DFT results

PBEsol predicts that Cu3Ge (100) (I4/mmm) (t_film = 14.7 Å) (remark: doubtful) has an electronic density of states near the Fermi level (within about 0.2 eV) of 0.366 states/eV per atom.

r²SCAN+SOC gives Cu4Pt3 (I4/mmm) an electronic density of states near the Fermi level (within about 0.2 eV) of 0.534 states/eV per atom.

PBEsol predicts that CrGeZr (10-10) (P-62m) (t_film = 17.5 Å) has an electronic density of states near the Fermi level (within about 0.2 eV) of 0.621 states/eV per atom, a spin polarisation near the Fermi level of 7.90 % and a maximum local spin moment of 2.461 μB.

PBEsol predicts that a film with its surfaces parallel to the (001) planes of AlNi2Pt6 (roughly 8 angstroms thick, using the ordered phase's crystallographic axes, outermost platinum atoms replaced by palladium) has an electronic density of states near the Fermi level (within about 0.2 eV) of 1.299 states/eV per atom, a spin polarisation near the Fermi level of -19.72 % and a maximum local spin moment of 0.399 μB.

r²SCAN+SOC gives AlAuSr2 (11-20) (R3m) (t_film = 4.5 Å) (remark: doubtful) an electronic density of states near the Fermi level (within about 0.2 eV) of 0.881 states/eV per atom.

r2SCAN predicts that the (11-20) surface of RaWF6 (R-3m) (3.8 Å film) has an electronic density of states near the Fermi level (within about 0.2 eV) of 1.606 states/eV per atom.

HSE06 gives IrPdRh (10-10) (P-3m1) (t_film = 9.4 Å) an electronic density of states near the Fermi level (within about 0.2 eV) of 0.893 states/eV per atom.

PBEsol predicts that a film with its surfaces parallel to the (110) planes of AgTi4Zn (around 8 Å in thickness) has an electronic density of states near the Fermi level (within about 0.2 eV) of 1.602 states/eV per atom.